crystal  symmetry  system  theory  remark  result
tetragonal Pb₂CuCdO₄  P4/mmm  -  GGA-PBE  -  ρ 7.897 g cm⁻³; average nearest-neighbor distance ⟨dNN⟩ 2.124 angstrom; a 3.858 angstrom; c 9.243 angstrom; ⟨dNN⟩ (Cd site, 2-fold coordination) 1.987 angstrom
ReO3-type WO₃  -  ε_biax = -1% in the (001) plane  PET-OMAD-S (machine-learned potential)  -  lowest zone-center optical phonon frequency (negative if imaginary) -222.9 cm⁻¹
orthorhombic FeCoNi₂  Pmm2  ε_biax = -2% in the (001) plane  MEAM (force field)  -  cell volume per atom 11 A^3/atom
rhombohedral ZrRuN₂  R3̄m  [112̄0] axis strained uniaxially by +1.5%  GGA-PBEsol  -  lowest zone-center optical phonon frequency (negative if imaginary) 118.0 cm⁻¹
orthorhombic Fe₂CoPd₂Ni  Amm2  [010] axis strained uniaxially by +1.5%  GGA-PBEsol  -  near-Fermi-level density of states (DOS, window half-width ≈ 0.2 eV) 0.820 states/eV per atom; spin polarisation of the electronic states near the Fermi level -65.33 %; largest atomic spin magnetic moment 2.990 μB
Mn4Se3Te  -  sheet  DFT-LDA  -  net magnetization 0.7 Bohr magnetons per atom
W3NbS5Se3  P3m1  -  rev-vdW-DF2  -  ρ 7.495 g cm⁻³; average nearest-neighbor distance ⟨dNN⟩ 2.474 angstrom; a 3.252 angstrom; c 25.19 angstrom; ⟨dNN⟩ (Nb site, 6-fold coordination) 2.515 angstrom
rhombohedral AuPO₂  R3̄m  in the AuAsO₂ lattice  GGA-PBEsol  -  average nearest-neighbor distance ⟨dNN⟩ 2.100 angstrom; ⟨dNN⟩ (P site, 6-fold coordination) 2.138 angstrom
cubic InC  Fm3̄m  -  GGA-PBEsol  -  bulk modulus B 142 GPa
trigonal TiSiC₂  P3m1  ε_biax = +1% in the (0001) plane  GGA-PBEsol  -  a 3.210 angstrom; c 10.51 angstrom; ρ 3.540 g cm⁻³; average nearest-neighbor distance ⟨dNN⟩ 1.940 angstrom; shortest C–neighbor distance in the first coordination shell 1.892 angstrom; longest C bond length in the first coordination shell 2.071 angstrom
KSbO3  R-3  +4.5% shear strain between [0001] and [11-20]  GGA-PBE  -  me* 0.45 m0
tetragonal HgClI  P4̄m2  [100], [001] shear strain component = +4.5%  PBEsol+D3  -  calculated Eg 0.7 eV
Sn6PbSi3  Cm  -  SevenNet-0 (machine-learned potential)  -  E_form 0.2 eV per atom
In4GaAlAs6  Cm  -  PET-MAD-S 1.6 (machine-learned potential)  -  θD from the mean sound velocity 265.0 K
tetragonal Mo₉PtNiCu  P4mm  -  MACE-MPA-0 (machine-learned potential)  without LO-TO splitting  highest phonon wavenumber at q = 0 (without LO–TO splitting) 218 cm⁻¹
h-BN  P63/mmc  +1% biaxial strain in the (0001) plane  DFT-LDA  -  energy relative to the unstrained structure 5.937 meV atom⁻¹; direction-averaged in-plane stress σip (positive for tension) 10.82 GPa